## monoclinic hafnium(IV) oxide (P21/c, No. 14), O self-interstitial (O_i), spin-polarized, total moment 1 μB at charge state -1 and 0 μB at charge state -2
DD-r2SCAN + one-dimensional multiphonon theory with HSE06 coupling results
remark: one charge is never the lowest (negative U); such values missed their lab check badly, and real capture can be far faster
direct multiphonon electron capture cross-section at 300 K, charge state -1: 4.1e-23 cm²

## InGaZnO4 (indium gallium zinc oxide) (P2/m, No. 10), vanadium on the Ga site, ordered cation arrangement, net magnetization 0 μB (q = +2), 1 μB (q = +1)
HSE06 + one-dimensional multiphonon theory results
remark: depends on where the coupling is taken; such values missed their lab check badly, and real capture can be far faster
hole capture cross-section σp at 300 K via direct multiphonon emission, defect charge q = +1 before capture: 3.2e-21 cm²
hole capture cross-section σp at 150 K via direct multiphonon emission, defect charge q = +1 before capture: 2.4e-22 cm²
hole capture cross-section σp at 450 K via direct multiphonon emission, defect charge q = +1 before capture: 1.1e-20 cm²
hole trapping coefficient at 300 K via direct multiphonon emission, trap charge state +1 prior to capture: 2.6e-14 cm³/s
activation energy of the hole capture cross section near 300 K for charge state +1: 0.09 eV